Relaxed structures from a DFT study of an As vacancy near the interface of pseudomorphic Al0.25Ga0.75As on GaAs(001)

They can include metastable forms and reference structures, such as a clean host or a free molecule. Learned potentials proposed many of the starting structures, and made any amorphous part.

A periodic cell (Al12As95Ga84, charge +2, net moment 1 μB), relaxed in r2SCAN:
191
Lattice="11.3359 0 0 0 11.3359 0 0 0 34.0223" pbc="T T T"
As 1.411 1.391 0.68
As 7.078 1.398 0.689
As 4.25 4.235 0.686
As 9.914 4.234 0.685
As 1.41 7.065 0.689
As 7.078 7.064 0.683
As 4.247 9.902 0.685
As 9.917 9.902 0.687
Ga 5.665 2.821 2.112
Ga 11.334 2.816 2.106
Ga 2.833 5.653 2.111
Ga 8.499 5.654 2.11
Ga 5.666 8.487 2.109
Ga 11.334 8.488 2.113
Ga 2.831 11.321 2.11
Ga 8.5 11.322 2.111
As 4.246 1.407 3.525
As 9.915 1.407 3.525
As 1.411 4.24 3.523
As 7.079 4.243 3.526
As 4.247 7.075 3.525
As 9.914 7.075 3.526
As 1.412 9.91 3.527
As 7.079 9.91 3.525
Ga 2.831 2.829 4.949
Ga 8.5 2.829 4.949
Ga 11.334 5.662 4.949
Ga 2.832 8.497 4.95
Ga 8.499 8.497 4.95
Ga 5.666 5.663 4.951
Ga 5.665 11.331 4.95
Ga 11.334 11.331 4.951
As 1.411 1.417 6.364
As 7.08 1.417 6.364
As 4.245 4.251 6.363
As 9.913 4.251 6.364
As 1.412 7.085 6.364
As 7.079 7.085 6.364
As 4.245 9.919 6.365
As 9.913 9.919 6.364
Ga 2.83 0.005 7.791
Ga 8.5 0.005 7.791
Ga 5.665 2.839 7.79
Ga 11.333 2.838 7.79
Ga 2.832 5.672 7.79
Ga 8.499 5.673 7.79
Ga 5.665 8.506 7.79
Ga 11.333 8.507 7.791
As 4.244 1.427 9.204
As 9.914 1.427 9.205
As 1.411 4.26 9.203
As 7.079 4.262 9.204
As 4.246 7.095 9.204
As 9.913 7.095 9.204
As 1.411 9.931 9.206
As 7.079 9.928 9.203
Ga 5.664 0.014 10.628
Ga 11.332 0.017 10.635
Ga 2.831 2.849 10.63
Ga 8.499 2.849 10.63
Ga 5.665 5.683 10.632
Ga 11.333 5.682 10.627
Ga 2.831 8.516 10.63
Ga 8.498 8.516 10.63
As 7.078 1.435 12.041
As 4.244 4.27 12.045
As 9.913 4.272 12.043
As 1.411 7.103 12.041
As 7.08 7.105 12.047
As 4.247 9.938 12.043
As 9.911 9.938 12.046
As 1.412 1.441 12.05
Ga 2.833 0.022 13.467
Ga 8.494 0.023 13.467
Ga 5.665 2.855 13.464
Ga 11.331 2.867 13.473
Ga 2.829 5.693 13.466
Ga 8.502 5.693 13.469
Ga 5.666 8.528 13.471
Ga 11.333 8.522 13.464
As 4.25 1.443 14.883
As 9.911 1.445 14.878
As 1.406 4.295 14.893
As 7.081 4.275 14.878
As 4.242 7.114 14.882
As 9.914 7.116 14.887
As 1.413 9.942 14.878
As 7.079 9.949 14.891
Ga 5.663 0.033 16.314
Ga 11.328 0.024 16.291
Ga 2.825 2.864 16.29
Ga 8.502 2.867 16.299
Ga 5.669 5.701 16.289
Ga 11.334 5.723 16.325
Ga 2.83 8.535 16.305
Ga 8.502 8.536 16.309
As 1.41 1.439 17.701
As 7.1 1.441 17.728
As 4.241 4.287 17.699
As 9.917 4.286 17.719
As 7.077 7.117 17.711
As 4.237 9.954 17.73
As 9.922 9.958 17.728
As 1.397 7.17 17.757
Ga 2.784 0.011 19.139
Ga 11.313 2.829 19.111
Ga 5.682 2.887 19.099
Ga 2.844 5.731 19.104
Ga 8.502 5.712 19.126
Ga 5.664 8.534 19.129
Ga 8.524 0.027 19.163
Ga 0 8.617 19.219
As 4.267 1.407 20.519
As 1.378 4.297 20.507
As 7.067 4.298 20.533
As 9.938 1.454 20.597
As 4.231 7.136 20.553
As 9.923 7.12 20.555
As 7.085 9.943 20.553
As 1.372 10.095 20.706
Ga 3.074 3.108 21.71
Ga 8.484 2.889 21.939
Al 5.677 5.727 21.949
Al 5.695 0.031 21.979
Al 11.305 5.681 21.979
Ga 2.781 8.531 21.963
Ga 8.527 8.549 21.966
Al 0.038 0.301 22.26
As 7.123 1.412 23.374
As 9.954 4.196 23.37
As 4.286 4.287 23.407
As 1.411 7.074 23.375
As 7.127 7.088 23.372
As 4.269 9.903 23.35
As 9.947 9.968 23.394
Ga 0.091 2.424 24.401
Ga 5.709 2.805 24.774
Ga 2.772 5.625 24.819
Ga 8.531 5.624 24.791
Ga 5.678 8.45 24.813
Ga 11.311 8.476 24.773
Ga 8.493 11.299 24.839
Ga 3.021 11.106 25.016
As 1.343 4.045 26.028
As 4.264 1.435 26.22
As 9.953 1.398 26.156
As 7.09 4.232 26.203
As 4.231 7.04 26.201
As 9.923 7.054 26.204
As 1.378 9.863 26.241
As 7.07 9.875 26.224
Al 0.009 5.545 27.52
Ga 2.779 2.831 27.609
Ga 8.531 2.809 27.597
Al 5.662 5.637 27.621
Ga 8.503 8.461 27.64
Al 5.673 11.297 27.64
Al 11.31 11.334 27.629
Ga 2.842 8.44 27.66
As 1.411 1.385 29.04
As 7.099 1.392 29.019
As 4.237 4.219 29.019
As 9.93 4.223 29.022
As 1.391 6.99 28.991
As 7.075 7.048 29.039
As 4.246 9.892 29.046
As 9.92 9.889 29.035
Ga 5.665 2.803 30.441
Ga 11.333 8.444 30.432
Ga 11.333 2.806 30.459
Ga 2.829 5.633 30.452
Ga 8.505 5.635 30.45
Ga 5.668 8.472 30.465
Ga 2.825 11.308 30.466
Ga 8.501 11.306 30.459
As 4.25 1.393 31.869
As 9.913 1.393 31.873
As 1.413 4.224 31.875
As 7.08 4.221 31.862
As 4.241 7.057 31.869
As 9.915 7.055 31.869
As 1.408 9.873 31.858
As 7.083 9.895 31.875
Ga 2.834 2.811 33.296
Ga 8.496 2.811 33.295
Al 5.666 5.643 33.283
Al 11.334 5.645 33.291
Ga 2.83 8.477 33.296
Ga 8.503 8.479 33.295
Al 5.666 11.315 33.291
Al 11.333 11.303 33.281

A periodic cell (Al12As95Ga84, charge -1), relaxed in r2SCAN:
191
Lattice="11.3359 0 0 0 11.3359 0 0 0 34.0223" pbc="T T T"
As 1.415 1.417 0.66
As 7.082 1.417 0.675
As 4.256 4.258 0.674
As 9.922 4.256 0.669
As 1.414 7.085 0.675
As 7.082 7.085 0.667
As 4.253 9.923 0.669
As 9.92 9.923 0.674
Ga 2.83 0.002 2.09
Ga 8.501 0.002 2.098
Ga 0.004 2.836 2.091
Ga 5.669 2.836 2.098
Ga 2.835 5.67 2.098
Ga 8.501 5.67 2.093
Ga 5.668 8.504 2.093
Ga 11.335 8.504 2.098
As 4.249 1.417 3.519
As 9.921 1.419 3.519
As 1.416 4.253 3.521
As 7.085 4.254 3.522
As 4.252 7.087 3.522
As 9.918 7.085 3.521
As 1.416 9.922 3.521
As 7.083 9.92 3.522
Ga 0 0.002 4.944
Ga 5.666 0.002 4.944
Ga 2.833 2.835 4.944
Ga 8.503 2.836 4.944
Ga -0.001 5.669 4.945
Ga 5.668 5.67 4.945
Ga 2.834 8.504 4.944
Ga 8.501 8.503 4.944
As 1.417 1.418 6.369
As 7.085 1.418 6.368
As 4.25 4.252 6.367
As 9.919 4.252 6.369
As 1.417 7.086 6.368
As 7.085 7.086 6.369
As 4.25 9.921 6.369
As 9.919 9.921 6.367
Ga 2.833 0.002 7.795
Ga 8.502 0.001 7.795
Ga -0.001 2.834 7.795
Ga 5.666 2.835 7.795
Ga 2.834 5.669 7.794
Ga 8.501 5.669 7.794
Ga -0.001 8.504 7.794
Ga 5.668 8.503 7.794
As 4.248 1.419 9.218
As 9.921 1.417 9.218
As 1.416 4.252 9.216
As 7.084 4.252 9.216
As 4.251 7.085 9.216
As 9.917 7.087 9.216
As 1.417 9.92 9.216
As 7.085 9.919 9.216
Ga 0.003 0 10.648
Ga 5.668 0.001 10.642
Ga 2.829 2.835 10.648
Ga 8.501 2.835 10.642
Ga 5.668 5.669 10.646
Ga 11.334 5.669 10.642
Ga 2.834 8.502 10.642
Ga 8.501 8.503 10.646
As 1.417 1.417 12.074
As 7.084 1.417 12.061
As 4.25 4.252 12.065
As 9.916 4.253 12.061
As 1.416 7.085 12.06
As 7.084 7.085 12.068
As 4.252 9.918 12.061
As 9.918 9.919 12.065
Ga 2.845 0 13.498
Ga 8.502 0.003 13.493
Ga 5.666 2.831 13.492
Ga 11.323 2.833 13.497
Ga 2.83 5.669 13.492
Ga 8.502 5.666 13.496
Ga 0.002 8.5 13.492
Ga 5.666 8.504 13.496
As 4.271 1.409 14.924
As 9.897 1.426 14.923
As 1.418 4.242 14.905
As 7.082 4.246 14.911
As 4.242 7.091 14.911
As 9.925 7.079 14.913
As 1.414 9.925 14.905
As 7.086 9.924 14.911
Ga 0.003 0.015 16.332
Ga 2.828 2.818 16.335
Ga 0.002 5.65 16.34
Ga 5.659 5.661 16.328
Ga 2.83 8.516 16.343
Ga 8.508 8.509 16.331
Ga 5.701 0.006 16.375
Ga 8.467 2.828 16.376
As 4.251 4.23 17.742
As 1.414 7.081 17.742
As 7.082 7.083 17.725
As 9.919 9.942 17.74
As 1.414 1.415 17.761
As 9.925 4.224 17.762
As 4.243 9.947 17.762
As 7.086 1.414 17.855
Ga 8.489 5.653 19.145
Ga 5.678 8.517 19.143
Ga 11.33 8.521 19.149
Ga 2.828 0.019 19.226
Ga 11.327 2.802 19.226
Ga 2.838 5.649 19.151
Ga 8.608 0.026 19.274
Ga 5.571 2.809 19.267
As 4.289 7.049 20.531
As 9.871 7.129 20.529
As 7.112 4.207 20.575
As 1.396 4.278 20.58
As 1.42 9.892 20.583
As 7.063 9.958 20.567
As 10.133 1.321 20.777
As 4.046 1.5 20.766
Al 11.301 5.729 21.919
Ga 2.86 8.452 21.922
Al 5.614 0.038 21.967
Ga 8.568 2.786 21.973
Al 5.69 5.643 21.961
Ga 8.476 8.53 21.973
Ga 2.453 2.921 22.388
Ga 0.437 11.263 22.437
As 9.955 4.27 23.339
As 4.214 9.916 23.343
As 7.086 1.412 23.375
As 4.253 4.293 23.392
As 1.415 7.083 23.373
As 7.077 7.082 23.37
As 9.925 9.892 23.374
Ga 0.436 2.913 24.376
Al 2.448 11.284 24.417
Ga 8.573 0.033 24.773
Ga 5.613 2.802 24.773
Ga 8.494 5.635 24.782
Ga 2.883 5.729 24.812
Ga 5.676 8.542 24.779
Ga 11.283 8.455 24.798
As 4.046 1.33 25.992
As 10.128 1.511 25.987
As 7.071 4.21 26.179
As 1.453 4.285 26.176
As 4.29 7.133 26.222
As 9.878 7.051 26.218
As 1.386 9.899 26.164
As 7.103 9.964 26.176
Al 5.576 0.026 27.484
Al 11.328 0.028 27.53
Ga 2.84 2.81 27.543
Ga 8.603 2.814 27.49
Al 5.685 5.658 27.597
Al 11.331 5.654 27.591
Ga 2.838 8.532 27.599
Ga 8.483 8.519 27.605
As 7.083 1.416 28.9
As 1.411 1.414 28.995
As 4.252 4.235 28.989
As 9.927 4.237 29.01
As 1.414 7.088 29
As 7.081 7.084 29.024
As 9.925 9.948 28.989
As 4.254 9.951 29.009
Ga 2.829 0.018 30.424
Ga 8.469 0.006 30.38
Ga 0.004 2.822 30.424
Ga 5.701 2.831 30.38
Ga 2.833 5.659 30.41
Ga 8.509 5.664 30.425
Ga 0.001 8.518 30.412
Ga 5.66 8.512 30.424
As 4.271 1.429 31.835
As 9.897 1.41 31.834
As 7.087 4.247 31.846
As 4.244 7.084 31.844
As 9.925 7.093 31.845
As 7.083 9.926 31.846
As 1.418 4.249 31.85
As 1.417 9.926 31.851
Al 5.667 0.005 33.263
Al 11.323 0.003 33.257
Ga 2.847 2.838 33.263
Ga 8.502 2.833 33.269
Al 0.003 5.672 33.263
Al 5.667 5.669 33.258
Ga 2.83 8.502 33.269
Ga 8.503 8.506 33.265

A periodic cell (Al12As95Ga84, net moment 1 μB), relaxed in r2SCAN:
191
Lattice="11.3359 0 0 0 11.3359 0 0 0 34.0223" pbc="T T T"
As 1.396 1.425 0.675
As 7.069 1.421 0.686
As 4.241 4.264 0.684
As 9.908 4.261 0.681
As 1.402 7.09 0.686
As 7.068 7.09 0.679
As 4.24 9.928 0.681
As 9.907 9.93 0.684
Ga 2.821 0.009 2.102
Ga 8.491 0.007 2.11
Ga 5.657 2.842 2.109
Ga 11.325 2.841 2.107
Ga 2.824 5.676 2.11
Ga 8.491 5.676 2.106
Ga 5.657 8.509 2.107
Ga 11.325 8.51 2.108
As 4.244 1.419 3.525
As 9.914 1.42 3.528
As 1.411 4.254 3.527
As 7.08 4.255 3.527
As 4.247 7.088 3.528
As 9.913 7.087 3.527
As 1.411 9.924 3.526
As 7.079 9.922 3.528
Ga 5.664 0.003 4.949
Ga 11.334 0.004 4.949
Ga 2.831 2.837 4.948
Ga 8.5 2.837 4.949
Ga 5.666 5.671 4.95
Ga 11.333 5.671 4.95
Ga 2.831 8.506 4.948
Ga 8.499 8.505 4.949
As 1.42 1.416 6.369
As 7.088 1.416 6.369
As 4.253 4.249 6.368
As 9.922 4.249 6.37
As 1.42 7.084 6.369
As 7.088 7.084 6.369
As 4.253 9.918 6.369
As 9.922 9.918 6.368
Ga 0.006 2.832 7.792
Ga 5.673 2.833 7.791
Ga 2.84 5.666 7.792
Ga 8.507 5.667 7.791
Ga 0.005 8.501 7.791
Ga 5.674 8.5 7.791
Ga 2.84 11.335 7.791
Ga 8.509 11.334 7.792
As 4.261 1.411 9.21
As 9.932 1.411 9.213
As 1.428 4.244 9.212
As 7.095 4.246 9.211
As 4.263 7.079 9.211
As 9.929 7.08 9.21
As 1.428 9.914 9.211
As 7.096 9.912 9.21
Ga 2.848 2.826 10.635
Ga 8.515 2.829 10.632
Ga 0.013 5.662 10.631
Ga 5.682 5.662 10.635
Ga 2.848 8.496 10.632
Ga 8.516 8.495 10.634
Ga 0.017 11.33 10.637
Ga 5.682 11.33 10.631
As 1.435 7.074 12.05
As 1.441 1.405 12.061
As 7.103 1.407 12.05
As 4.271 4.239 12.053
As 9.937 4.242 12.052
As 7.105 7.074 12.056
As 4.271 9.908 12.05
As 9.939 9.907 12.053
Ga 0.02 2.826 13.474
Ga 5.691 2.821 13.476
Ga 2.852 5.656 13.471
Ga 8.525 5.657 13.479
Ga 0.022 8.489 13.476
Ga 5.689 8.494 13.475
Ga 2.865 11.32 13.484
Ga 8.524 11.327 13.471
As 4.291 1.399 14.905
As 9.943 1.405 14.891
As 1.442 4.239 14.894
As 7.114 4.231 14.897
As 4.272 7.07 14.888
As 9.949 7.069 14.9
As 1.445 9.898 14.897
As 7.114 9.908 14.892
Ga 2.856 2.812 16.31
Ga 8.533 2.816 16.325
Ga 0.031 5.652 16.328
Ga 5.69 5.652 16.303
Ga 2.859 8.474 16.324
Ga 8.533 8.494 16.313
Ga 0.034 11.327 16.308
Ga 5.722 11.325 16.334
As 1.439 1.404 17.733
As 4.278 4.229 17.719
As 9.961 4.22 17.747
As 7.114 7.064 17.715
As 4.279 9.907 17.722
As 9.958 9.913 17.727
As 7.156 1.392 17.775
As 1.447 7.056 17.762
Ga 5.691 2.819 19.142
Ga 8.532 5.648 19.132
Ga 5.701 8.487 19.124
Ga 2.858 11.316 19.144
Ga 0.033 2.803 19.193
Ga 2.858 5.6 19.175
Ga 0.027 8.509 19.158
Ga 8.62 11.33 19.218
As 4.287 7.053 20.534
As 7.128 9.901 20.54
As 4.26 1.407 20.557
As 1.474 4.154 20.643
As 7.127 4.221 20.554
As 9.945 7.068 20.552
As 1.439 9.933 20.583
As 10.095 1.353 20.71
Al 0.054 5.662 21.946
Ga 2.868 8.481 21.919
Al 5.685 11.312 21.922
Ga 8.529 2.768 21.953
Al 5.693 5.645 21.951
Ga 8.536 8.501 21.962
Ga 2.812 2.644 22.162
Ga 0.336 0.055 22.305
As 9.886 4.289 23.337
As 4.195 9.973 23.327
As 7.056 1.416 23.368
As 4.259 4.258 23.367
As 1.41 7.113 23.367
As 7.057 7.119 23.358
As 9.943 9.932 23.365
Al 2.509 0.198 24.319
Ga 2.845 5.702 24.741
Ga 8.474 11.316 24.74
Ga 5.628 2.835 24.796
Ga 8.448 5.706 24.801
Ga 11.307 8.519 24.803
Ga 5.614 8.552 24.77
Ga 11.098 3.064 25.001
As 4.073 1.38 26.025
As 1.42 10.031 26.076
As 9.866 1.394 26.213
As 1.441 4.291 26.209
As 7.054 4.256 26.202
As 4.226 7.116 26.194
As 9.888 7.097 26.21
As 7.051 9.94 26.191
Al 5.554 0.032 27.509
Ga 2.801 8.585 27.55
Ga 2.831 2.801 27.594
Ga 8.454 2.861 27.642
Al 5.64 5.689 27.605
Al 11.304 5.697 27.625
Ga 8.465 8.522 27.619
Al 0.009 11.331 27.592
As 1.388 1.426 29.028
As 7.003 1.411 28.982
As 4.224 4.26 29.008
As 9.903 4.265 29.038
As 1.4 7.136 28.994
As 7.054 7.095 29.031
As 9.9 9.943 29.014
As 4.224 9.952 29.008
Ga 2.81 0.015 30.447
Ga 8.456 0.015 30.417
Ga 5.639 2.849 30.438
Ga 2.808 5.693 30.42
Ga 5.638 8.524 30.435
Ga 11.31 8.521 30.441
Ga 11.316 2.842 30.456
Ga 8.478 5.684 30.454
As 4.23 1.431 31.867
As 9.881 1.424 31.853
As 1.401 4.272 31.858
As 7.062 4.257 31.864
As 4.227 7.099 31.855
As 9.902 7.1 31.866
As 1.397 9.93 31.866
As 7.062 9.932 31.859
Al 5.65 0.013 33.282
Al 11.309 0.011 33.275
Ga 8.482 2.843 33.29
Ga 2.817 2.852 33.287
Al 5.647 5.681 33.276
Al 11.32 5.681 33.283
Ga 2.815 8.511 33.289
Ga 8.483 8.517 33.287

A periodic cell (Al12As95Ga84, charge +1), relaxed in r2SCAN:
191
Lattice="11.3359 0 0 0 11.3359 0 0 0 34.0223" pbc="T T T"
As 1.392 1.413 0.682
As 7.066 1.412 0.692
As 4.238 4.254 0.689
As 9.905 4.251 0.688
As 1.399 7.08 0.692
As 7.064 7.08 0.686
As 4.237 9.918 0.689
As 9.905 9.921 0.69
Ga 2.818 0.001 2.11
Ga 8.49 0.001 2.116
Ga 5.655 2.836 2.115
Ga 11.323 2.834 2.113
Ga 2.823 5.669 2.116
Ga 8.489 5.669 2.112
Ga 5.656 8.502 2.114
Ga 11.324 8.503 2.115
As 4.242 1.415 3.527
As 9.912 1.416 3.53
As 1.408 4.25 3.529
As 7.077 4.251 3.53
As 4.244 7.083 3.53
As 9.911 7.083 3.529
As 1.408 9.919 3.529
As 7.076 9.918 3.53
Ga 5.664 0.002 4.949
Ga 2.83 2.835 4.948
Ga 8.499 2.836 4.949
Ga 11.333 5.669 4.95
Ga 2.831 8.504 4.949
Ga 8.499 8.503 4.949
Ga 11.333 0.002 4.95
Ga 5.665 5.67 4.95
As 1.418 1.416 6.367
As 7.086 1.416 6.367
As 4.252 4.25 6.366
As 9.92 4.25 6.368
As 1.418 7.085 6.367
As 7.086 7.084 6.367
As 4.252 9.918 6.367
As 9.92 9.918 6.367
Ga 2.839 0.002 7.785
Ga 8.509 0.002 7.786
Ga 0.006 2.835 7.785
Ga 5.673 2.836 7.785
Ga 2.84 5.67 7.785
Ga 8.508 5.67 7.785
Ga 0.006 8.505 7.786
Ga 5.674 8.504 7.785
As 4.26 1.417 9.204
As 9.931 1.416 9.208
As 1.427 4.25 9.205
As 7.095 4.251 9.205
As 4.262 7.084 9.206
As 9.929 7.085 9.204
As 1.427 9.92 9.206
As 7.096 9.918 9.204
Ga 0.017 0.002 10.627
Ga 5.683 0.003 10.618
Ga 2.849 2.836 10.622
Ga 8.517 2.837 10.621
Ga 0.014 5.67 10.618
Ga 5.684 5.671 10.623
Ga 2.849 8.504 10.621
Ga 8.517 8.504 10.621
As 7.103 1.417 12.04
As 4.27 4.25 12.043
As 9.938 4.253 12.042
As 1.435 7.084 12.039
As 7.105 7.086 12.046
As 4.272 9.919 12.041
As 9.938 9.917 12.045
As 1.441 1.418 12.05
Ga 2.867 0.001 13.463
Ga 8.523 0.003 13.455
Ga 0.021 2.84 13.458
Ga 5.692 2.835 13.456
Ga 2.855 5.67 13.453
Ga 8.529 5.672 13.46
Ga 0.024 8.5 13.457
Ga 5.693 8.508 13.458
As 4.295 1.412 14.891
As 9.941 1.419 14.876
As 7.114 4.248 14.878
As 1.442 4.257 14.882
As 4.274 7.088 14.874
As 9.949 7.085 14.889
As 1.444 9.918 14.876
As 7.115 9.921 14.885
Ga 5.724 0.005 16.318
Ga 2.861 2.829 16.281
Ga 8.534 2.837 16.296
Ga 0.032 5.671 16.307
Ga 5.701 5.675 16.277
Ga 2.867 8.508 16.289
Ga 8.536 8.51 16.299
Ga 0.024 11.335 16.283
As 1.439 1.415 17.701
As 4.286 4.247 17.692
As 9.954 4.242 17.727
As 1.44 7.112 17.727
As 7.117 7.084 17.706
As 4.284 9.924 17.715
As 9.957 9.929 17.725
As 7.174 1.403 17.758
Ga 0.002 2.781 19.137
Ga 5.73 2.852 19.093
Ga 2.887 5.689 19.087
Ga 8.534 5.67 19.119
Ga 5.712 8.51 19.115
Ga 2.82 11.309 19.11
Ga 8.629 0.011 19.221
Ga 0.028 8.541 19.163
As 4.293 1.383 20.499
As 7.137 4.236 20.548
As 1.404 4.275 20.509
As 4.299 7.073 20.527
As 9.942 7.092 20.547
As 7.122 9.93 20.547
As 1.437 9.962 20.61
As 10.116 1.362 20.721
Ga 3.101 3.08 21.692
Ga 8.542 2.78 21.943
Al 5.729 5.683 21.94
Ga 2.871 8.489 21.913
Al 0.029 5.701 21.969
Ga 8.56 8.544 21.958
Al 5.69 11.32 21.964
Ga 0.404 0.125 22.36
As 9.899 4.276 23.343
As 4.21 9.944 23.348
As 7.083 1.415 23.369
As 4.284 4.289 23.396
As 1.413 7.126 23.369
As 7.095 7.132 23.362
As 9.986 9.968 23.372
Al 2.531 0.02 24.502
Ga 5.636 2.785 24.8
Ga 2.807 5.71 24.767
Ga 8.451 5.683 24.807
Ga 5.635 8.525 24.787
Ga 11.281 8.495 24.813
Ga 8.487 11.305 24.759
Ga 11.104 3.016 24.994
As 4.066 1.362 26.043
As 9.862 1.381 26.234
As 7.041 4.236 26.198
As 1.433 4.26 26.207
As 4.232 7.093 26.199
As 9.877 7.074 26.22
As 1.383 9.939 26.166
As 7.058 9.926 26.198
Al 5.56 0.007 27.529
Ga 2.823 2.791 27.616
Al 5.638 5.666 27.62
Al 11.297 5.672 27.632
Ga 2.812 8.524 27.606
Ga 8.462 8.505 27.638
Al 11.327 11.32 27.632
Ga 8.443 2.846 27.656
As 1.386 1.413 29.042
As 6.997 1.395 28.993
As 4.222 4.242 29.02
As 9.894 4.249 29.044
As 1.391 7.094 29.019
As 7.049 7.078 29.038
As 4.224 9.933 29.022
As 9.89 9.922 29.035
Ga 8.448 -0.001 30.437
Ga 2.805 5.666 30.446
Ga 2.809 -0.001 30.463
Ga 5.636 2.832 30.455
Ga 11.309 2.83 30.47
Ga 8.474 5.671 30.467
Ga 5.638 8.507 30.454
Ga 11.307 8.502 30.46
As 4.226 1.417 31.877
As 9.875 1.411 31.861
As 7.059 4.244 31.871
As 1.395 4.252 31.872
As 4.223 7.083 31.864
As 9.896 7.085 31.877
As 1.395 9.915 31.874
As 7.057 9.917 31.872
Al 5.647 0.001 33.295
Al 11.306 -0.001 33.284
Ga 2.814 2.837 33.302
Ga 8.479 2.833 33.302
Al 5.646 5.669 33.287
Al 11.317 5.669 33.295
Ga 2.813 8.499 33.301
Ga 8.481 8.505 33.301

A periodic cell (Al12As95Ga84, charge -1), relaxed in r2SCAN:
191
Lattice="11.3359 0 0 0 11.3359 0 0 0 34.0223" pbc="T T T"
As 1.397 1.433 0.672
As 7.068 1.429 0.683
As 4.241 4.272 0.682
As 9.907 4.269 0.679
As 1.401 7.098 0.683
As 7.067 7.099 0.678
As 4.239 9.937 0.678
As 9.905 9.937 0.682
Ga 2.819 0.016 2.098
Ga 8.489 0.014 2.106
Ga 5.656 2.849 2.105
Ga 11.324 2.848 2.102
Ga 2.822 5.683 2.106
Ga 8.489 5.682 2.102
Ga 5.655 8.516 2.103
Ga 11.323 8.515 2.105
As 4.243 1.425 3.525
As 9.913 1.425 3.527
As 1.41 4.259 3.526
As 7.079 4.26 3.527
As 4.245 7.094 3.527
As 9.912 7.092 3.527
As 1.41 9.929 3.525
As 7.077 9.927 3.527
Ga 5.662 0.007 4.949
Ga 11.332 0.007 4.949
Ga 2.829 2.84 4.949
Ga 8.498 2.841 4.949
Ga 5.664 5.675 4.95
Ga 11.331 5.674 4.949
Ga 2.829 8.51 4.949
Ga 8.497 8.508 4.949
As 1.419 1.417 6.37
As 7.087 1.417 6.37
As 4.253 4.251 6.369
As 9.921 4.251 6.371
As 1.419 7.085 6.37
As 7.087 7.085 6.37
As 4.253 9.92 6.37
As 9.921 9.92 6.369
Ga 0.005 2.832 7.797
Ga 5.672 2.833 7.794
Ga 2.838 5.666 7.796
Ga 8.506 5.667 7.795
Ga 0.004 8.501 7.794
Ga 5.672 8.501 7.795
Ga 2.838 11.335 7.795
Ga 8.507 11.334 7.796
As 4.262 1.41 9.213
As 9.931 1.409 9.216
As 1.428 4.242 9.216
As 7.095 4.244 9.213
As 4.261 7.077 9.215
As 9.928 7.078 9.213
As 1.427 9.911 9.213
As 7.096 9.911 9.214
Ga 2.848 2.821 10.643
Ga 8.514 2.826 10.64
Ga 0.011 5.659 10.64
Ga 5.681 5.658 10.642
Ga 2.845 8.492 10.64
Ga 8.514 8.492 10.642
Ga 0.016 11.325 10.644
Ga 5.681 11.327 10.639
As 1.442 1.396 12.064
As 7.103 1.403 12.056
As 4.271 4.234 12.059
As 9.936 4.237 12.057
As 1.434 7.07 12.056
As 7.104 7.069 12.061
As 4.269 9.904 12.055
As 9.938 9.902 12.059
Ga 0.021 2.817 13.481
Ga 5.69 2.815 13.49
Ga 2.851 5.649 13.483
Ga 8.523 5.65 13.492
Ga 0.021 8.483 13.49
Ga 5.686 8.487 13.485
Ga 2.862 11.311 13.498
Ga 8.524 11.322 13.483
As 4.286 1.393 14.912
As 9.948 1.396 14.896
As 1.441 4.226 14.898
As 7.116 4.223 14.908
As 4.271 7.063 14.896
As 9.949 7.058 14.909
As 1.445 9.887 14.911
As 7.11 9.9 14.897
Ga 2.853 2.802 16.33
Ga 8.541 2.806 16.341
Ga 0.031 5.634 16.341
Ga 5.685 5.642 16.319
Ga 2.855 8.455 16.348
Ga 8.53 8.487 16.323
Ga 0.036 11.321 16.327
Ga 5.718 11.318 16.347
As 4.275 4.22 17.732
As 7.114 7.054 17.721
As 4.27 9.903 17.731
As 9.957 9.9 17.732
As 1.438 1.397 17.753
As 7.158 1.383 17.775
As 9.974 4.2 17.767
As 1.451 7.019 17.777
Ga 5.688 2.799 19.15
Ga 8.538 5.635 19.14
Ga 5.692 8.479 19.128
Ga 0.048 2.793 19.25
Ga 2.84 5.552 19.227
Ga 0.034 8.489 19.158
Ga 2.861 11.315 19.178
Ga 8.623 11.327 19.228
As 4.279 7.049 20.534
As 7.128 9.887 20.534
As 4.255 1.429 20.572
As 7.124 4.216 20.553
As 9.949 7.052 20.556
As 1.409 9.924 20.58
As 10.092 1.322 20.733
As 1.516 4.083 20.734
Al 0.071 5.645 21.947
Ga 2.859 8.492 21.911
Al 5.68 11.311 21.901
Ga 8.524 2.755 21.953
Al 5.698 5.653 21.951
Ga 8.514 8.473 21.965
Ga 0.314 0.001 22.382
Ga 2.84 2.522 22.384
As 9.872 4.298 23.334
As 4.157 10.019 23.31
As 7.039 1.42 23.369
As 4.29 4.291 23.369
As 1.405 7.123 23.368
As 7.029 7.129 23.368
As 9.892 9.891 23.361
Al 2.435 0.4 24.079
Ga 2.859 5.718 24.728
Ga 8.457 11.312 24.726
Ga 5.623 2.854 24.813
Ga 8.442 5.726 24.801
Ga 5.576 8.593 24.758
Ga 11.315 8.55 24.809
Ga 11.081 3.087 25.011
As 4.061 1.378 26.007
As 1.451 10.106 26.009
As 9.858 1.395 26.206
As 1.446 4.303 26.204
As 7.061 4.273 26.212
As 4.212 7.144 26.198
As 9.894 7.111 26.209
As 7.033 9.955 26.195
Al 5.541 0.062 27.5
Ga 2.773 8.638 27.512
Ga 2.845 2.803 27.574
Ga 8.458 2.87 27.637
Al 5.634 5.71 27.597
Al 11.308 5.708 27.618
Ga 8.461 8.535 27.605
Al 0.022 11.33 27.561
As 1.386 1.437 29.015
As 7.004 1.424 28.983
As 4.22 4.276 29.003
As 9.908 4.274 29.037
As 7.054 7.109 29.029
As 1.402 7.16 28.981
As 4.218 9.968 29.001
As 9.9 9.958 29.002
Ga 2.807 0.029 30.433
Ga 8.457 0.027 30.407
Ga 11.321 2.849 30.446
Ga 5.637 2.865 30.427
Ga 2.805 5.713 30.405
Ga 8.477 5.695 30.444
Ga 5.631 8.54 30.422
Ga 11.306 8.533 30.426
As 4.228 1.443 31.862
As 9.883 1.433 31.852
As 1.402 4.285 31.853
As 7.062 4.269 31.861
As 4.226 7.111 31.852
As 9.901 7.111 31.862
As 1.393 9.941 31.861
As 7.06 9.944 31.854
Al 5.648 0.024 33.274
Al 11.308 0.019 33.27
Ga 2.817 2.864 33.279
Ga 8.481 2.852 33.282
Al 5.645 5.692 33.27
Al 11.319 5.69 33.275
Ga 2.812 8.522 33.279
Ga 8.48 8.526 33.278
